Simulation summary

Holes in the valence band of CuTaO₃ (space group Pnma, orthorhombic) was studied in HSE06 with spin–orbit coupling (remark: The holes are so heavy that they may hop rather than move in bands, which the calculation assumes), where its S (600 K, doping 1e+18 cm⁻³) equals 848 μV K⁻¹, its S (600 K, doping 1e+19 cm⁻³) equals 650 μV K⁻¹, its S (600 K, doping 1e+20 cm⁻³) equals 451 μV K⁻¹ and its S (600 K, doping 1e+21 cm⁻³) equals 254 μV K⁻¹.
Within r2SCAN with spin–orbit coupling, electron transport in Ba₂SiP₂ (space group P2₁/c, monoclinic) (remark: The undoped crystal's own electrons and holes change the coefficient by 10 μV/K or more up to 10¹⁸ per cm³ at 600 K and up to 10¹⁹ at 900 K, and the second set's often at heavier doping and lower temperature too. Those values hang on the gap, and on giving electrons and holes the same relaxation time. r2SCAN usually makes a gap too narrow. HSE06 gives these bands a gap of 0.80 eV) is found to have a S (600 K, doping 1e+18 cm⁻³) of -506 μV K⁻¹, a S (600 K, doping 1e+19 cm⁻³) of -364 μV K⁻¹, a S (600 K, doping 1e+20 cm⁻³) of -181 μV K⁻¹ and a S (600 K, doping 1e+21 cm⁻³) of -58 μV K⁻¹.
Electron transport in Zn(HSO₄)₂ (space group P2₁/c, monoclinic) was studied in r2SCAN with spin–orbit coupling, where its S (600 K, doping 1e+18 cm⁻³) equals -508 μV K⁻¹, its S (600 K, doping 1e+19 cm⁻³) equals -312 μV K⁻¹ and its S (600 K, doping 1e+20 cm⁻³) equals -134 μV K⁻¹.
Within r2SCAN with spin–orbit coupling, holes in the valence band of Ba(NH₃)(BH₄)₂ (space group Pnma, orthorhombic) (remark: The holes are so heavy that they may hop rather than move in bands, which the calculation assumes) is found to have a S (600 K, doping 1e+18 cm⁻³) of 794 μV K⁻¹, a S (600 K, doping 1e+19 cm⁻³) of 595 μV K⁻¹, a S (600 K, doping 1e+20 cm⁻³) of 396 μV K⁻¹ and a S (600 K, doping 1e+21 cm⁻³) of 193 μV K⁻¹.
Within r2SCAN with spin–orbit coupling, holes in the valence band of HfZrS₆ (space group Pm, monoclinic) is found to have a S (600 K, doping 1e+18 cm⁻³) of 714 μV K⁻¹, a S (600 K, doping 1e+19 cm⁻³) of 516 μV K⁻¹, a S (600 K, doping 1e+20 cm⁻³) of 321 μV K⁻¹ and a S (600 K, doping 1e+21 cm⁻³) of 147 μV K⁻¹.
Holes in the valence band of PbTe (space group P6₃/mmc, hexagonal) was studied in r2SCAN with spin–orbit coupling (remark: The undoped crystal's own electrons and holes change the coefficient by 10 μV/K or more up to 10²⁰ per cm³ at 300 K, up to 10²¹ at 600 K and up to 10²¹ at 900 K, and the second set's often at heavier doping and lower temperature too. Those values hang on the overlap, and on giving electrons and holes the same relaxation time. r2SCAN can close a real gap. HSE06 gives these bands no gap), where its S (600 K, doping 1e+18 cm⁻³) equals 8 μV K⁻¹, its S (600 K, doping 1e+19 cm⁻³) equals 15 μV K⁻¹, its S (600 K, doping 1e+20 cm⁻³) equals 73 μV K⁻¹ and its S (600 K, doping 1e+21 cm⁻³) equals 116 μV K⁻¹.
Electrons in BaNb2O3(PO4)2 (space group R-3m) was studied in HSE06 with spin–orbit coupling, where its S (600 K, doping 1e+18 cm⁻³) equals -689 μV K⁻¹, its S (600 K, doping 1e+19 cm⁻³) equals -492 μV K⁻¹, its S (600 K, doping 1e+20 cm⁻³) equals -309 μV K⁻¹ and its S (600 K, doping 1e+21 cm⁻³) equals -180 μV K⁻¹.
Holes in BaSiO3 (space group R-3m) was studied in r2SCAN with spin–orbit coupling, where its S (600 K, doping 1e+18 cm⁻³) equals 682 μV K⁻¹, its S (600 K, doping 1e+19 cm⁻³) equals 484 μV K⁻¹, its S (600 K, doping 1e+20 cm⁻³) equals 289 μV K⁻¹ and its S (600 K, doping 1e+21 cm⁻³) equals 119 μV K⁻¹.
Holes in the valence band of Bi₃AlO₆ (space group Cmc2₁, orthorhombic) was studied in HSE06 with spin–orbit coupling, where its S (600 K, doping 1e+18 cm⁻³) equals 782 μV K⁻¹, its S (600 K, doping 1e+19 cm⁻³) equals 584 μV K⁻¹, its S (600 K, doping 1e+20 cm⁻³) equals 387 μV K⁻¹ and its S (600 K, doping 1e+21 cm⁻³) equals 199 μV K⁻¹.
Within HSE06 with spin–orbit coupling, electron transport in KGeON (space group Pca2₁, orthorhombic) is found to have a S (600 K, doping 1e+18 cm⁻³) of -455 μV K⁻¹, a S (600 K, doping 1e+19 cm⁻³) of -261 μV K⁻¹ and a S (600 K, doping 1e+20 cm⁻³) of -99 μV K⁻¹.
Within HSE06 with spin–orbit coupling, electron transport in La₂SiO₅ (space group C2/c, monoclinic) is found to have a S (600 K, doping 1e+18 cm⁻³) of -540 μV K⁻¹, a S (600 K, doping 1e+19 cm⁻³) of -343 μV K⁻¹, a S (600 K, doping 1e+20 cm⁻³) of -159 μV K⁻¹ and a S (600 K, doping 1e+21 cm⁻³) of -5 μV K⁻¹.
Within HSE06 with spin–orbit coupling, holes in the valence band of Rb₃PdH₅ (space group P4/mbm, tetragonal) is found to have a S (600 K, doping 1e+18 cm⁻³) of 595 μV K⁻¹, a S (600 K, doping 1e+19 cm⁻³) of 397 μV K⁻¹, a S (600 K, doping 1e+20 cm⁻³) of 208 μV K⁻¹ and a S (600 K, doping 1e+21 cm⁻³) of 74 μV K⁻¹.
Within r2SCAN with spin–orbit coupling, electrons in TaNbO5 (space group Cc) is found to have a S (600 K, doping 1e+18 cm⁻³) of -658 μV K⁻¹, a S (600 K, doping 1e+19 cm⁻³) of -460 μV K⁻¹, a S (600 K, doping 1e+20 cm⁻³) of -269 μV K⁻¹ and a S (600 K, doping 1e+21 cm⁻³) of -117 μV K⁻¹.
Electron transport in SrBiVO₅ (space group P-1, triclinic) was studied in r2SCAN with spin–orbit coupling, where its S (600 K, doping 1e+18 cm⁻³) equals -750 μV K⁻¹, its S (600 K, doping 1e+19 cm⁻³) equals -552 μV K⁻¹, its S (600 K, doping 1e+20 cm⁻³) equals -354 μV K⁻¹ and its S (600 K, doping 1e+21 cm⁻³) equals -156 μV K⁻¹.
Within HSE06 with spin–orbit coupling, electron transport in Mg₂(PO₄)Cl (space group Pna2₁, orthorhombic) is found to have a S (600 K, doping 1e+18 cm⁻³) of -473 μV K⁻¹, a S (600 K, doping 1e+19 cm⁻³) of -278 μV K⁻¹ and a S (600 K, doping 1e+20 cm⁻³) of -110 μV K⁻¹.
Within HSE06 with spin–orbit coupling, holes in BaCuTeF (space group P4/nmm) is found to have a S (600 K, doping 1e+18 cm⁻³) of 558 μV K⁻¹, a S (600 K, doping 1e+19 cm⁻³) of 360 μV K⁻¹, a S (600 K, doping 1e+20 cm⁻³) of 171 μV K⁻¹ and a S (600 K, doping 1e+21 cm⁻³) of 69 μV K⁻¹.